{"formula": "polar orthorhombic (Pca21) ZrO2 with Sc on 6.25% of the cation sites and Cl on 3.12% of the anion sites", "case": "stress-free, one quasi-random Zr30Sc2O62Cl2 cell", "xc": "r2SCAN+rVV10", "remark": "not checked against measurements", "average high-frequency dielectric constant ε_∞": 5.09}
{"formula": "tetragonal (P42/nmc) Hf₀.₅Zr₀.₅O₂ co-doped with Gd on 6.25% and Ge on 3.12% of the cation sites, with compensating vacancies on 1.56% of the O sites", "case": "stress-free, one quasi-random Zr15Hf14Gd2GeO63 cell", "xc": "PBEsol", "remark": "not checked against measurements", "average high-frequency dielectric constant ε_∞": 5.29}
{"formula": "P21/c monoclinic ZrO₂ with cation-site La (3.12%) and anion-site H (1.56%)", "case": "stress-free, one quasi-random Zr31LaO63H cell", "xc": "PBEsol", "remark": "not checked against measurements", "average high-frequency dielectric constant ε_∞": 5.31}
{"formula": "ZrO₂:Mg,Nb (6.25 and 12.5 cat%, respectively) in the monoclinic P21/c phase", "case": "stress-free, one quasi-random Zr26Nb4Mg2O64 cell", "xc": "r2SCAN+rVV10", "remark": "not checked against measurements", "average high-frequency dielectric constant ε_∞": 4.98}